Computed values

Calculations on the lithium strontium indium telluride Li₃SrInTe₄ (P-43m) with GGA-PBE yield an average electron effective mass of 0.28 m_e.
Calculations on BNT (P4mm) with PBE+U (remark: doubtful) yield an average electron effective mass of 1.32 m_e.
Calculations on demicheleite-(Br) (bismuth thiobromide) (+1.5% uniaxial strain along [010]) with DFT-LDA yield an average electron effective mass of 0.37 m_e.
With r²SCAN, we obtain for Al₄AsP₃ (P-43m) an average electron effective mass of 0.30 m_e.
Calculations on the zinc cadmium telluride ZnCdTe₂ (P3m1) (-1.5% uniaxial strain along [11-20]) with optB88-vdW yield an average electron effective mass of 0.06 m_e.
Calculations on CaAl2HfO6 (P4/mmm) (on the lattice of SrAl2HfO6) with GGA-PBEsol yield an average electron effective mass of 0.57 m_e.
Calculations on NaICl₂ (R-3m) with SCAN yield an average electron effective mass of 1.07 m_e.
With r2SCAN+rVV10, we obtain for CsLiCdF4 (P4/mmm) an average electron effective mass of 0.57 m_e.
Calculations on ScInGa2O6 (R3) (-0.75% biaxial strain in the (0001) plane) with DFT-LDA yield an average electron effective mass of 0.30 m_e.
With GGA-PBE, we obtain for the barium zirconium lead oxide Ba₂ZrPbO₆ (Fm-3m) an average electron effective mass of 0.36 m_e.
With DFT-LDA, we obtain for the magnesium cadmium zinc oxide MgCd₂Zn₃O₆ (Cm) an average electron effective mass of 0.10 m_e.
With r²SCAN, we obtain for Mg₄As₂O₉ (P-3) an average electron effective mass of 0.39 m_e.
Calculations on Sn3SiO8 (R-3) (+2.4% biaxial strain in the (0001) plane, other dimensions held) with vdW-DF2 yield an average electron effective mass of 0.13 m_e.
Calculations on open-framework elemental silicon (Si24) (Cmcm) (at 4 GPa) with GGA-PBE yield an average electron effective mass of 0.28 m_e. In the lab, Si (phase not stated) at ambient pressure shows an electron mass of 0.19 m_e (light electrons (smaller of two masses)).
Calculations on the lithium tantalum fluoride LiTaF₃ (R-3) with GGA-PBEsol (remark: doubtful) yield an average electron effective mass of 0.22 m_e.
Calculations on Sc₂AsPO₈ (I-4m2) (+3% uniaxial strain along [100]) with r²SCAN (remark: doubtful) yield an average electron effective mass of 0.90 m_e.
Calculations on the potassium scandium hafnium oxide KScHf₂O₆ (Amm2) with GGA-PBEsol (remark: doubtful) yield an average electron effective mass of 2.00 m_e.
With GGA-PBE, we obtain for dirubidium molybdate (C2/m) (+2% uniaxial strain along [100]) (remark: doubtful) an average electron effective mass of 2.04 m_e.
With GGA-PBE, we obtain for InScO3 (C2/m) an average electron effective mass of 0.43 m_e.
With GGA-PBEsol, we obtain for a sheet of Sb2SeTe2 (+1.5% biaxial strain in its plane) an average electron effective mass of 0.10 m_e.
With PBE+D3(BJ), we obtain for Be₂Cd₂Se₃Te (P3m1) an average electron effective mass of 0.14 m_e.
With LDA (VWN), we obtain for the copper gallium scandium oxide Cu₂GaScO₄ (P-3m1) an average electron effective mass of 0.47 m_e.
Calculations on the barium strontium zirconium oxide BaSrZr₂O₆ (Cmcm) (+1.6% biaxial strain in the (001) plane, other dimensions held) with r²SCAN yield an average electron effective mass of 0.61 m_e.
With vdW-DF, we obtain for BaNiF4 (Cmc21) (-1.5% uniaxial strain along [100]) (remark: doubtful) an average electron effective mass of 1.84 m_e.